[GGA-PBEsol] Pb3Sn [P63/mmc], (0001) surface, 5.6 Å film: surface energy = 0.30 J/m²
[GGA-PBEsol] CrTi3ZrN5 [I4mm], (110) surface, 8.6 Å film: magnetic moment = 0.26 μB per atom
[r²SCAN] Pt2S2Se3SnTe, 2D form: formation energy = -0.43 eV per atom
[GGA-PBE] AlInO3 [R3c]: static dielectric constant = 14.2
[GGA-PBEsol] CdO2Pb [P21/m, #11], (0 1 0) slab, d_slab = 4.0 Å: electron affinity = 2.85 eV
[PW91] ordered W0.6Mo0.4 [Fmmm, #69], (0 1 0) slab, d_slab = 4.5 Å: density of states within about 0.2 eV of the Fermi level = 1.065 states/eV per atom
[GGA-PBE] β-tin [I41/amd, #141], (1 0 0) slab, d_slab = 8.9 Å: work function = 4.13 eV; vs experimental value: work function 4.4 eV ((100) face)
[DFT-LDA] CGe2Si3 [I-4m2, #119], neutral Ge vacancy (V(Ge)), supercell size: 30 atoms: mean outward shift of the defect site's first shell of neighbours = -0.381 Å, largest shift of a host atom = 0.554 Å
[GGA-PBE] GeS2Se4Sn2, As at the Se position (As(Se)) (site 1 of 4) in a sheet, 8.33% As doping: theoretical gap between filled and empty levels = 0.000 eV
[HSE06@PBE] SnCl4 (tin tetrachloride) [P2/c, #13]: theoretical band gap = 3.61 eV
[HSE06@PBE] SiGeO4 [Cmmm], neutral O vacancy (next to 2 Ge and 1 Si), 24-atom cell: theoretical widest gap near the Fermi level = 2.942 eV, theoretical gap between filled and empty levels = 2.942 eV
[PET-OMat-S+D3(BJ) (machine-learned potential)] ordered GaTe0.5Se0.5 [R3m, #160]: volume = 27.1 Å³ per atom
[r²SCAN] rock-salt scandium nitride [Fm-3m, #225], (1 1 0) slab, d_slab = 8.0 Å: ionization energy = 3.17 eV
[PBE+D3(BJ)] ordered BiSbS1.5Te1.25Se0.25 [Pm, #6]: volume = 28.0 Å³ per atom
[GGA-PBE] TiSi (titanium monosilicide), (010)-oriented film, roughly 8 angstroms thick: work function = 3.58 eV
[GGA-PBEsol] AlInMgO4 [R3m, #160], Ti at the Al position (Ti(Al)), site fraction 1/4 (remark: doubtful): net spin moment of the cell = 0.500 μB, largest spin moment on one atom = 0.382 μB
[MACE-MPA-0 (machine-learned potential)] IrCo2NiAl4 [Pmm2], neutral Co-on-Ni antisite, 32-atom cell, from the pure elements: formation energy = 0.15 eV
[GGA-PBE] CoNiSi2 [Pmm2, #25]: density of states within about 0.2 eV of the Fermi level = 0.370 states/eV per atom, mean Fermi velocity = 3.928 10⁵ m/s, spin polarisation near the Fermi level = -30.11 %, largest spin moment on one atom = 0.351 μB
[DFT-LDA] fluorite-type Al2Cu, (1 1 0) slab, d_slab = 10.1 Å: work function = 4.64 eV
[GGA-PBE] Mg (magnesium) [R-3m, #166], (0001) slab, d_slab = 20.8 Å: density of states within about 0.2 eV of the Fermi level = 0.423 states/eV per atom
[GGA-PBE] LiNiO2 [I41/amd], (001) surface, 4.2 Å film: surface energy = 1.14 J/m²
[rev-vdW-DF2] 10H-PbI2 [P3m1], sheet, 3 layers: electron affinity = 4.10 eV
[GFN1-xTB (tight binding)] In2Al3As4P [Imm2]: volume = 23.3 Å³ per atom
[GGA-PBEsol] Ge5Sn [P2/m], neutral Sn vacancy, 24-atom cell, Ge-rich: formation energy = 2.38 eV